Simulation summary

- Al₄CuPd₂ in P4/mmm, Ge incorporated on the Al sublattice (Ge_Al), sublattice concentration 1/16: GGA-PBEsol substitution energy 0.82 eV
- Rb2Cu2TiTe4 in C222, Sb substituting for Te, 1 in 16: MACE-MPA-0 (machine-learned potential) substitution energy 1.39 eV
- Sn₄AgSe₅(110) slab in I4/m, 13.0 Å thick layer: r2SCAN+SOC work function 4.64 eV
- Ni₄LaCaGe₂(112̄0) slab in P6̄m2, 4.1 Å thick layer: r²SCAN work function 3.60 eV
- MgZrPd2 in Fm-3m, (110) surface, 6.9 Å film: HSE (remark: doubtful) density of states within about 0.2 eV of the Fermi level 0.609 states/eV per atom
- HfZrSn2Se8 in P-3m1, I substituting for Se (site 2 of 4), 1 in 24: vdW-DF2 (remark: doubtful) substitution energy -0.31 eV
- Dion–Jacobson layered perovskite Nb₂BiCsO₇, neutral vacancy on the Nb sublattice (V_Nb), 44 atoms per supercell: vdW-DF-cx calculated widest gap near the Fermi level 1.274 eV, calculated gap between filled and empty levels 0.288 eV
- AgSc₆Te₂ in P6̄2m: r2SCAN+rVV10 energy of formation -0.70 eV per atom
- ZrGa2 in Cmmm, Hf substituting for Zr, 12.5% Hf: r²SCAN lattice constant a 3.981 Å, lattice constant b 12.89 Å, lattice constant c 4.124 Å, mean distance from the doped site to its 12 nearest neighbours 2.935 Å, change in volume per atom -0.397 %
- ordered Mg₂Si₀.₇₅Ge₀.₂₅O₄ in Pm: r²SCAN energy of formation -2.99 eV per atom
- Mg₂SiO₄(010) slab in Fddd, 11.6 Å thick layer: GGA-PBEsol electron affinity 3.62 eV
- Ga2PAs in P21/m, neutral Ga vacancy (next to 1 As, 1 Ga and 2 P), 32-atom cell, from the pure elements: HSE (remark: doubtful: it includes the strain energy of another functional's geometry) defect formation energy 3.08 eV